Within r²SCAN, the (110) surface of MgMnBi2S4Br2 (C2/m) (11.1 Å film) (remark: not the ground state) is found to have a magnetic moment of 0.50 Bohr magnetons per atom.
Within GGA-PBEsol, the (001) surface of GdScSb (P4/nmm) (8.2 Å film) is found to have a γ_surf of 0.85 J m-2.
The (100) surface of Ba4Bi2O (I4mm) (10.4 Å film) was studied in HSE (remark: doubtful: the cells may differ in a second way, such as a distortion that only some of them made, so their differences needn't come from the stated change), where its computed minimum direct band gap equals 0.605 eV.
A neutral Sr vacancy (VSr) in cubic BaSrCoWO6 (No. 216) (supercell size: 40 atoms) was studied in N12 (remark: not the ground state), where its density of states within about 0.4 eV of the Fermi energy equals 0.516 states/eV per atom, its DOS spin polarization near EF equals -22.30 %, its total spin magnetic moment of the cell equals 5.907 μ_B and its maximum site-projected spin moment equals 1.361 μ_B.
Within GGA-PBEsol, Pt incorporated on the Ni sublattice (PtNi) in cubic Sc-Ni-Sn compound ScNiSn (No. 216) (on 1 of 8 sublattice sites) is found to have a density of states within about 0.4 eV of the Fermi energy of 0.908 states/eV per atom.
Within EAM (force field), a (11-20) slab of rhombohedral Ti-W compound TiW6 (No. 148) (slab thickness = 17.6 Å) is found to have a γ_surf of 3.08 J m-2.
A neutral Sr self-interstitial (Sr_i) in tetragonal Sr-In compound SrIn8 (No. 139) (supercell size: 27 atoms) was studied in MS-PBEl (remark: doubtful: the cells may differ in a second way, such as a distortion that only some of them made, so their differences needn't come from the stated change), where its density of states within about 0.4 eV of the Fermi energy equals 0.424 states/eV per atom.
A (100) slab of orthorhombic Zn3SSeTe (No. 44) (slab thickness = 4.0 Å) was studied in r²SCAN, where its electron affinity χ equals 3.09 eV.
Hf incorporated on the Ti sublattice (HfTi) in orthorhombic titanium iridium silicide (TiIrSi) (No. 62) (12.5% Hf substitution) was studied in TASK, where its density of states within about 0.4 eV of the Fermi energy equals 0.556 states/eV per atom.
A (110) thin film of mercury antimonide (HgSb2) (approximately 10 Å thick, with As on the outermost Sb sites) was studied in r²SCAN, where its E_vac − EF equals 4.75 eV.
A (010) slab of monoclinic yttrium scandium indium nitride (YScIn2N4) (No. 11) (slab thickness = 8.3 Å) was studied in r²SCAN, where its γ_surf equals 2.20 J m-2.
Within vdW-DF-C09, a neutral Te self-interstitial (Te_i) in orthorhombic SrLaAgS2Te (No. 63) (36-atom cell, chemical potentials of the pure elements) (remark: doubtful: it includes the strain energy of another functional's geometry) is found to have a defect formation enthalpy ΔHf of 0.87 eV.
In the lab, bulk HgSe (F-43m) shows a band gap of 0.0 eV (zero-gap material). A 2D slab of orthorhombic mercury selenide (HgSe) (No. 62) (layer count 3) was studied in HISS, where its computed minimum direct band gap equals 1.383 eV and its hole conductivity effective mass (directional harmonic mean) equals 0.215 m_e.
A (11-20) slab of hexagonal Rh-Sn compound Rh2Sn3 (No. 194) (slab thickness = 6.3 Å) was studied in r²SCAN, where its mean nearest-neighbour (NN) spacing equals 2.639 Å, its distance between the top and bottom atomic planes of the slab equals 4.427 Å and its smallest interatomic separation equals 2.594 Å.
Within r²SCAN, a (110) thin film of Mg-Au-In compound MgAuIn (approximately 9 Å thick, with Ag on the outermost Au sites) is found to have a density of states within about 0.2 eV of the Fermi energy of 0.377 states/eV per atom.
Al5P2AsSb2 (Imm2) was studied in B3PW91, where its computed widest DOS gap near the Fermi level EF equals 1.815 eV and its computed HOMO-LUMO energy gap ΔEHL equals 1.815 eV.
A (110) slab of tetragonal hafnium selenide (Hf5Se4) (No. 87) (slab thickness = 14.6 Å) was studied in HSE, where its E_vac − EF equals 3.38 eV.
Within PET-OMat-S (machine-learned potential), the (100) surface of O'3-NaNiO2 (C2/m) (10.0 Å film) is found to have a γ_surf of 1.06 J m-2.
Within r²SCAN, tetragonal tantalum iron boride (Ta2FeB2) (No. 127) is found to have a density of states within about 0.4 eV of the Fermi energy of 0.324 states/eV per atom, a DOS spin polarization near EF of 18.50 % and a maximum site-projected spin moment of 2.123 μ_B.
Experiment gives bulk W (β, Pm-3n) a band gap of 0 eV (a metal, no gap). The (110) surface of W (Pm-3n) (8.0 Å film) was studied in HSE03, where its computed band gap Eg equals 0.00 eV.
CaRhSb2 (R3m) was studied in GGA-PBEsol (remark: without LO-TO splitting), where its ω_max(Γ) equals 205 cm⁻¹.
Within WC, As incorporated on the Hg sublattice (AsHg) (site 1 of 2) in rhombohedral Cd4Hg2SSe5 (No. 146) (on 1 of 4 sublattice sites) is found to have a computed widest DOS gap near the Fermi level EF of 0.591 eV and a computed HOMO-LUMO energy gap ΔEHL of 0.000 eV.
Within PET-OMAD-S (machine-learned potential), orthorhombic Pt-Cu-Al compound Pt4CuAl3 (No. 69) is found to have a formation energy from the elements of -0.85 eV per atom.
rhombohedral Sc-Ru-Zn-Ga compound Sc4Ru2ZnGa (No. 166) was studied in rev-vdW-DF2, where its density of states within about 0.2 eV of the Fermi energy equals 0.574 states/eV per atom.
Zn2CdO3 (Cmc21) was studied in r²SCAN, where its computed band gap Eg equals 0.68 eV.
Mn incorporated on the Ru sublattice (MnRu) in cubic La-Y-Ru compound LaYRu4 (No. 216) (on 1 of 16 sublattice sites) was studied in r²SCAN, where its density of states within about 0.4 eV of the Fermi energy equals 1.099 states/eV per atom, its DOS spin polarization near EF equals -4.42 % and its maximum site-projected spin moment equals 3.816 μ_B.
Within LDA, a 2D slab of monoclinic AgBrCl (No. 8) (layer count 2) (remark: doubtful) is found to have an E_vac − EF of 6.49 eV.
Within MEAM (force field), a (10-11) slab of rhombohedral Co-Cu compound CoCu4 (No. 166) (slab thickness = 8.6 Å) is found to have a γ_surf of 1.52 J m-2.
Within r²SCAN, monoclinic ordered Si3.5Ge2.5C (No. 5) is found to have a formation energy from the elements of 0.10 eV per atom.
Within HSE, Ta2AlC MAX phase is found to have a density of states within about 0.4 eV of the Fermi energy of 0.261 states/eV per atom.
Within r²SCAN, the (100) surface of Zr4NiCu (I422) (6.5 Å film) is found to have a γ_surf of 1.89 J m-2.
Within GGA-PBEsol, a neutral Na-on-Ta antisite (NaTa) (site 2 of 2) in trigonal sodium strontium tantalum oxide (NaSr2Ta3O9) (No. 164) (supercell size: 30 atoms) is found to have a density of states within about 0.4 eV of the Fermi energy of 0.000 states/eV per atom.